| formula | space group | method | crystal density [g/cc] | E_hull (compound itself excluded from the hull) [meV/atom] | E_coh per atom [eV/atom] |
|---|---|---|---|---|---|
| KAgCl2 | R-3m | r2SCAN | 3.55 | 26 | 2.99 |